Simulation summary

Formula; Case; Functional; Remark; Zn 1s binding energy shift in the initial-state approximation, relative to the Zn mean in the pristine film [eV]; Initial-state ΔBE(Zn 1s) vs. the same atom without the defect [eV]
amorphous InGaZnO4 with a low mass density of 4.75 g cm⁻³; "Zn atom (bonded to 4 O; 2.46 Å from the defect) at interstitial H (charge -1; as a hydroxyl; nearest metals Ga at 2.4 Å, Zn at 2.5 Å, In at 2.5 Å, Zn at 3.0 Å and In at 3.0 Å)"; r²SCAN; "not checked against measurements; a learned potential made the glass; it may ionize in a larger cell; metals trap two of the electrons, and in HSE06 such forms are almost never as stable as charge +1; without the cell's charged background, about 0.2 eV higher per unit of positive charge; with the core hole its sign may differ"; 0.12; 0.32